DFT results

BaBi3 in Pm-3m
functional: r2SCAN+rVV10
ρ: 9.52 g cm⁻³
energy relative to competing phases: 47 meV atom⁻¹
cohesive energy E$_{c}$: 3.03 eV atom⁻¹
electronic DOS g(E$_{F}$): 0.51 per eV per atom

monoclinic Rb$_{2}$SnTe$_{4}$ in P2$_{1}$/c
functional: r2SCAN+rVV10
ρ: 4.61 g cm⁻³
cohesive energy E$_{c}$: 2.88 eV atom⁻¹

MgSb2Te2Se2 in R-3m
functional: r2SCAN+rVV10
ρ: 5.72 g cm⁻³
energy relative to competing phases: 39 meV atom⁻¹
cohesive energy E$_{c}$: 3.05 eV atom⁻¹

MoTeSe in R3m
functional: optB88-vdW
ρ: 7.13 g cm⁻³
energy relative to competing phases: 23 meV atom⁻¹

rhombohedral Rh$_{2}$Zn in R$\bar{3}$m
functional: rev-vdW-DF2
ρ: 10.89 g cm⁻³
electronic DOS g(E$_{F}$): 1.15 per eV per atom

MgGeAs2 in I-42d
functional: r2SCAN+rVV10
ρ: 4.20 g cm⁻³
energy relative to competing phases: 13 meV atom⁻¹
cohesive energy E$_{c}$: 3.35 eV atom⁻¹

orthorhombic BeSiS$_{3}$ in C222$_{1}$
functional: rev-vdW-DF2
ρ: 2.47 g cm⁻³
energy relative to competing phases: 34 meV atom⁻¹

monoclinic PbYBiZrO$_{6}$ in P2/c
functional: r2SCAN+rVV10
ρ: 7.63 g cm⁻³
energy relative to competing phases: 60 meV atom⁻¹
cohesive energy E$_{c}$: 5.95 eV atom⁻¹

rhombohedral NaBiTeSe in R$\bar{3}$m
functional: r2SCAN+rVV10
ρ: 6.24 g cm⁻³
energy relative to competing phases: 10 meV atom⁻¹
cohesive energy E$_{c}$: 2.95 eV atom⁻¹

Ba2SrAl6Si2O16 in C2
functional: r²SCAN
ρ: 3.53 g cm⁻³
energy relative to competing phases: 51 meV atom⁻¹
cohesive energy E$_{c}$: 6.29 eV atom⁻¹

3C-BaRuO$_{3}$
functional: r²SCAN
ρ: 7.35 g cm⁻³
energy relative to competing phases: 31 meV atom⁻¹
cohesive energy E$_{c}$: 5.39 eV atom⁻¹
electronic DOS g(E$_{F}$): 0.25 per eV per atom

trigonal MoBS$_{3}$ in P$\bar{3}$m1
functional: r2SCAN+rVV10
ρ: 4.14 g cm⁻³
energy relative to competing phases: 13 meV atom⁻¹
cohesive energy E$_{c}$: 5.08 eV atom⁻¹